am-SiO$_2$ with a surface OH concentration of 4.1 per nm², C atom (in C4H8O; bonded to 2 H and 2 C; C-C 1.52 Å) of reacted butanal (inserted into a surface Si-O bond), coverage 0.69 per nm² / r²SCAN ΔSCF on r²SCAN+rVV10 geometries (remark: its lab check passed, but had no case like this; one small patch, and a learned potential made the glass; the surface is metastable, as it has a lower form; other products may be lower) / core-level C 1s binding energy (from the vacuum level of the adsorbate-free surface, calibrated to one measured line): 290.20 eV